{"formula": "BaZn4Si3", "sg": "P4/mmm", "xc": "HSE06", "electronic DOS in a window of about ±0.2 eV centered on the Fermi energy [states/eV per atom]": 0.176}
{"formula": "NaNO2", "sg": "C2", "xc": "HSE06", "remark": "doubtful: it relaxed to a cell whose proportions differ from the given one's by over 8%", "lowest zone-center optical phonon frequency (negative if imaginary) [cm⁻¹]": 65.69}
{"formula": "ZrRu2Si2", "sg": "I4/mmm", "case": "cell parameters taken from ZrNi2Si2", "xc": "PBEsol", "room-temperature resistivity [uOhm cm]": 14}
{"formula": "MgScCu4", "sg": "F-43m", "case": "uniaxial strain ε = +1% along [111]", "xc": "PBEsol", "electronic DOS in a window of about ±0.2 eV centered on the Fermi energy [states/eV per atom]": 0.531, "strain energy per atom [meV atom⁻¹]": 0.828, "axial stress under uniaxial loading (tensile positive) [GPa]": 1.830}
{"formula": "Ru2AlSi", "sg": "Fm-3m", "xc": "r2SCAN", "calculated band gap [eV]": 0.0}
{"formula": "CaCdHgF6", "sg": "Imm2", "xc": "TM", "formation energy per atom [eV/atom]": -2.6}
{"formula": "Ba3Al3Ge2SbO14", "sg": "P321", "xc": "PBEsol", "formation energy per atom [eV/atom]": -2.6}
{"formula": "tetragonal SiS2", "sg": "I-42d", "case": "+2.25% uniaxial strain along [110], other dimensions held", "xc": "PET-OMat-S (machine-learned potential)", "strain energy per atom [meV atom⁻¹]": 1.369, "axial stress under uniaxial loading (tensile positive) [GPa]": 0.815}
{"formula": "ordered Cd0.25Zn0.75Se", "sg": "Pmm2", "xc": "PET-OMat-S+D3(BJ) (machine-learned potential)", "volume [Å3/atom]": 24}
{"formula": "SrMg2InGe", "sg": "I4mm", "xc": "PBEsol", "lowest zone-center optical phonon frequency (negative if imaginary) [cm⁻¹]": 85.69, "phonon-limited basal-plane resistivity at room temperature [uOhm cm]": 13.74, "c-axis resistivity due to electron-phonon scattering at room temperature [uOhm cm]": 32.27, "electron-phonon coupling constant λ": 0.242, "electron mean free path at room temperature [nm]": 13.92}
{"formula": "Sr3In2SnGe", "sg": "Imm2", "xc": "PBEsol", "lowest zone-center optical phonon frequency (negative if imaginary) [cm⁻¹]": 38.52}
{"formula": "CaSn2S3", "sg": "P-3m1", "xc": "MS0", "electron band mass [m0]": 0.25}